La8Mg2P3S6 (P-3m1, trigonal)
functional: r²SCAN+rVV10
intermediate principal plasma energy normalized to the largest: 1
solar absorptance αs (flat surface): 58 %
daylight transmittance at a film thickness of 200 nm: 4 %
−ε′/ε″ (555 nm): 0.00
reflectance at 555 nm: 18 %
variation of reflectance R with polarisation at 555 nm: 4 points

Pt-Au-Ga compound PtAuGa4 (P4/mmm, tetragonal)
functional: DFT (r2SCAN)
intermediate principal plasma energy normalized to the largest: 1
solar absorptance αs (flat surface): 26 %
daylight transmittance at a film thickness of 10 nm: 38 %
−ε′/ε″ (633 nm): 1.18
reflectance at 633 nm: 72 %
variation of reflectance R with polarisation at 633 nm: 1 points

potassium indium bismuth antimonide K2In2BiSb (Cm, monoclinic)
functional: r²SCAN+rVV10
remark: only rough, in a semimetal
intermediate principal plasma energy normalized to the largest: 0.57

BaLaNbVO6 (P-421m, tetragonal)
functional: DFT (r2SCAN)
intermediate principal plasma energy normalized to the largest: 1
solar absorptance αs (flat surface): 71 %
daylight transmittance at a film thickness of 200 nm: 10 %
−ε′/ε″ (555 nm): 0.00
reflectance at 555 nm: 9 %
variation of reflectance R with polarisation at 555 nm: 1 points